Computed values

With ωB97M-V//ωB97X-D3(BJ), we obtain for gas-phase negative ion formation via e⁻ + PbH3 → PbH2⁻ + H (remark: not checked against measurements) a thermochemical threshold energy at 0 K of 0.38 eV. Calculations on the gas-phase dissociative ionization e⁻ + Mo(O)EtCl → MoOCl + C2H5⁺ + 2 e⁻ with CCSD(T)//ωB97X-D3(BJ) (remark: not checked against measurements; some of this molecule's thresholds have a large triples correction; a ground state's spin is unsure) yield a thermochemical threshold energy at 0 K of 10.79 eV. With B2GP-PLYP-D3(BJ)//ωB97X-D3(BJ), we obtain for the gas-phase dissociative electron attachment e⁻ + O2CH → HCO + O⁻ (parent molecule: the neutral radical of the formato ligand) (remark: not checked against measurements) a thermochemical threshold energy at 0 K of 2.67 eV. Calculations on Ni(CO)3⁻ formation through loss of neutral H2O in DEA to gaseous Ni(CO)3(OH2) with r2SCAN-D4//ωB97X-D3(BJ) (remark: not checked against measurements) yield a thermochemical threshold energy at 0 K of -1.11 eV. Calculations on dissociative electron attachment to gas-phase GaH2(NiPr2) forming NiPr2⁻ and GaH2 with r2SCAN-D4//ωB97X-D3(BJ) (remark: not checked against measurements) yield a thermochemical threshold energy at 0 K of 2.49 eV. With B2GP-PLYP-D3(BJ)//ωB97X-D3(BJ), we obtain for the gas-phase ion-pair formation e⁻ + Cr(acac)2 → Cr(acac)⁺ + acac⁻ + e⁻ (acac: acetylacetonato) (remark: not checked against measurements) a thermochemical threshold energy at 0 K of 8.30 eV. With ωB97M-V//ωB97X-D3(BJ), we obtain for the gas-phase electron-impact dissociative ionization Te(CF3) + e⁻ → CF3⁺ + Te + 2e⁻ (remark: not checked against measurements) a thermochemical threshold energy at 0 K of 11.12 eV. With B2GP-PLYP-D3(BJ)//ωB97X-D3(BJ), we obtain for the gas-phase dissociative ionization e⁻ + Ta(NEt)I3 → TaI3⁺ + NEt + 2 e⁻ (remark: not checked against measurements) a thermochemical threshold energy at 0 K of 13.54 eV. Calculations on dissociative electron attachment to gas-phase AsOCl yielding O⁻ and AsCl with PBE0-D3(BJ)//ωB97X-D3(BJ) (remark: not checked against measurements) yield a thermochemical threshold energy at 0 K of 3.62 eV. With CCSD(T)//ωB97X-D3(BJ), we obtain for the gas-phase electron-impact dissociative ionization ZrCl3(NH2) + e⁻ → Cl⁺ + ZrCl2(NH2) + 2e⁻ (remark: not checked against measurements) a thermochemical threshold energy at 0 K of 17.85 eV. Calculations on dissociative electron attachment to gas-phase WH2Cl4 yielding Cl⁻ and WH2Cl3 with CCSD(T)//ωB97X-D3(BJ) (remark: not checked against measurements; a structure keeps a stray imaginary mode) yield a thermochemical threshold energy at 0 K of -0.86 eV. With PBE0-D3(BJ)//ωB97X-D3(BJ), we obtain for the gas-phase electron-impact dissociative ionization SbOF2 + e⁻ → O⁺ + SbF2 + 2e⁻ (remark: not checked against measurements) a thermochemical threshold energy at 0 K of 16.97 eV.